Q: What does GGA-PBEsol give for MgNi₂O₄ (I4₁/a)?
A: The total magnetic moment per atom is 0.3 Bohr magnetons per atom.

Q: What does DFT-LDA give for an ordered Hf₀.₅Zr₀.₅C(110) slab (P4/mmm) (film thickness 9.4 Å) (remark: doubtful: it includes the strain energy of another functional's geometry)?
A: The surface energy σ is 2.1 J/m2.

Task: estimate the GGA-PBEsol result for the (001) surface of rock-salt HfN (Fm-3m) (9.1 Å film) (remark: doubtful: it includes the strain energy of another functional's geometry).
Answer: surface energy σ 1.8 J/m2

Q: What does r²SCAN+rVV10 give for Ti₃Mo₂WSe₁₂ (P6̄2m)?
A: The volume per atom is 21 Å3/atom.